{"formula": "clean GaAs(110), strained by +3.0% in its plane", "case": "neutral Sb atom on As's site, 1.44 nm² cell", "xc": "r2SCAN+rVV10", "mean length of the Sb atom's bonds to the host (in the top atomic layer) [Å]": 2.64, "mean length of the Sb atom's bonds to the host (in the second atomic layer) [Å]": 2.63, "mean length of the Sb atom's bonds to the host (in the third atomic layer) [Å]": 2.63, "mean length of the Sb atom's bonds to the host (in the fourth atomic layer) [Å]": 2.62, "mean length of the Sb atom's bonds to the host (in the sixth atomic layer) [Å]": 2.62}
{"formula": "AlN(0001) under H coverage", "case": "neutral Sb atom on N's site, three in four outer atoms covered by H, A = 1.00 nm²", "xc": "r2SCAN+rVV10", "remark": "includes a rearrangement of the surface", "mean length of the Sb atom's bonds to the host (in the second atomic layer) [Å]": 2.61, "mean length of the Sb atom's bonds to the host (in the fourth atomic layer) [Å]": 2.46}